First-principles data

HSE06 hybrid DFT gives Hf3SnC4 (space group P-43m) (remark: doubtful: it includes the strain energy of another functional's geometry) an energy relative to the composition-weighted average of HfC and SnC in their F-43m forms of 52.57 meV per atom.